With HISS, we obtain for the LaCrS3 (001) surface (Pnma, No. 62) (6.5 Å slab) a net spin moment of 0.60 μB per atom.

Calculations on V2Sn2S3Se5 (Cm, No. 8) with PET-OMat-S (machine-learned potential) (remark: doubtful: it includes the strain energy of another functional's geometry) yield a ΔHf of -0.51 eV/atom.

Calculations on Pb substituting for Al in TaCo2Al (Fm-3m) (1 in 8) with DFT (PBEsol) yield a substitution energy E_sub of 2.85 eV.

Calculations on AgAuSn2Sb2 (P-4m2, No. 115) with HISS yield a theoretical VBM–CBM gap of 0.00 eV.

With r2SCAN+D3(BJ)-ATM+SOC, we obtain for the Nb4V2Mo3 (10-10) surface (P-3m1, No. 164) (15.5 Å slab) a density of states within about 0.2 eV of the Fermi energy of 1.037 states/eV per atom.

With rMS-RPBEl, we obtain for Pt-site W in L12 Fe3Pt (Pm-3m, No. 221) (1 of 8 replaced) (remark: doubtful: it includes the strain energy of another functional's geometry) a substitution energy E_sub of 2.05 eV.

Calculations on Hg-site Al in cinnabar-type HgO (1 of 12 replaced) with r2SCAN+D3(BJ) yield a cell parameter a of 3.487 Å, a lattice parameter c of 8.635 Å, a mean dopant-site bond length (CN = 2) of 1.775 Å and a ΔV_atom/V_atom of -4.237 %.

Calculations on the monoclinic double perovskite Sr2ScNbO6 (010) surface (5.7 Å slab) with rev-vdW-DF2 yield an EA of 2.00 eV.

With PBEsol+SOC, we obtain for Na-site Li in NaGeP (R3m, No. 160) (1 of 16 replaced) a theoretical largest eigenvalue gap in the neighborhood of the Fermi level of 0.576 eV and a theoretical occupied-unoccupied gap of 0.576 eV.

With HSE06 hybrid DFT, we obtain for Ru-site Se in FeSi-type RuSi (1 of 16 replaced) a theoretical occupied-unoccupied gap of 0.000 eV, a cell spin magnetic moment of 2 Bohr magnetons and a maximum spin magnetic moment on a single atom of 0.258 Bohr magnetons.

Calculations on Y-site Lu in pyrochlore Y2Mo2O7 (1 of 8 replaced) with r2SCAN meta-GGA yield a substitution energy E_sub of 0.31 eV.

With HSEsol, we obtain for a neutral missing In atom (site 4 of 4) in In4Se3S (P3m1, No. 156) (32-atom simulation cell) a theoretical largest eigenvalue gap in the neighborhood of the Fermi level of 0.544 eV and a theoretical occupied-unoccupied gap of 0.000 eV.

Calculations on KCo2Se2 (I4/mmm) with DFT (PBEsol) yield a density of states within about 0.4 eV of the Fermi energy of 0.850 states/eV per atom, a spin polarization near the Fermi level of 22.68 %, a modulus of rigidity (Hill average) of 28.79 GPa, an E_Hill of 72.33 GPa, a second-order elastic constant C11 of 110.3 GPa and a second-order elastic constant C12 of 31.99 GPa.

Calculations on a 2D sheet of ReOF2 (C2/m, No. 12) (2L) with r2SCAN+rVV10 yield a cleaving energy of 0.30 J m⁻².

With DFT (PBEsol), we obtain for the HfTiV2O8 (100) surface (Cmmm, No. 65) (9.7 Å slab) a net spin moment of 0.17 μB per atom.

Calculations on As-site Si (site 1 of 2) in Zn2Sn2NAs3 (C2, No. 5) (1 of 12 replaced) with DFT (PBEsol) (remark: doubtful: the moment doesn't fit the electron count, so bands are partly filled on this k-mesh) yield a cell spin magnetic moment of 0.571 Bohr magnetons and a maximum spin magnetic moment on a single atom of 0.124 Bohr magnetons.